According to DFT-PBEsol, Zn2SnAs3 in Cc has a heat of formation of -0.1 eV/atom.

According to DFT-HSE06, the (100) face of Zr2AuC in Cmcm (thickness t = 4.9 Å) has a density of electronic states g(E) within roughly 0.2 eV on either side of the Fermi level of 0.386 states/eV per atom.